According to MACE-MPA-0 (machine-learned potential), Ir$_{2}$AsPO$_{8}$ in Imm2, orthorhombic has a bulk modulus of 165 GPa.

According to MACE-MPA-0 (machine-learned potential), Al3Rh3Ni2PdZn3 in Imm2 (remark: doubtful: the cell is unstable against strain in DFT) has a bulk modulus of 168 GPa.

According to PET-OMat-S (machine-learned potential), LaInSe2 in R3m has a bulk modulus of 31 GPa.

At the HISS level, Ti$_{2}$PdNiZn$_{2}$In$_{2}$ in P$\bar{4}$m2, tetragonal shows a bulk modulus of 136 GPa.

At the PBEsol level, VRu$_{3}$ in Pm$\bar{3}$m, cubic shows a bulk modulus of 306 GPa.

At the HSE12s level, Zr$_{2}$AuZn in P4/mmm, tetragonal shows a bulk modulus of 115 GPa.

According to rVV10, PdNiTe$_{4}$ in P2/m, monoclinic has a bulk modulus of 55 GPa.

At the MACE-MPA-0 (machine-learned potential) level, YCo2Sn in Fm-3m shows a bulk modulus of 117 GPa.

At the HSE06+D3(BJ) level, ZrMoS$_{4}$ in Pm, monoclinic shows a bulk modulus of 57 GPa.

At the PBEsol level, LiNbF$_{6}$ in Fm$\bar{3}$m, cubic shows a bulk modulus of 35 GPa.

According to PBEsol, VGeSb in I4mm has a bulk modulus of 120 GPa.

At the PBEsol level, Cu$_{5}$Ge in R32, rhombohedral shows a bulk modulus of 156 GPa.

At the HSE06 level, Sc2Nb2O7 in C2/m shows a bulk modulus of 149 GPa.

According to PET-OMAD-S (machine-learned potential), Nb$_{4}$SeS$_{3}$ in P$\bar{6}$m2, hexagonal has a bulk modulus of 164 GPa.

According to PBEsol, GaAl$_{2}$P$_{2}$Sb in I$\bar{4}$m2, tetragonal has a bulk modulus of 72 GPa.

According to PET-OMAD-S (machine-learned potential), NbW$_{2}$Mo$_{3}$ in Amm2, orthorhombic has a bulk modulus of 253 GPa.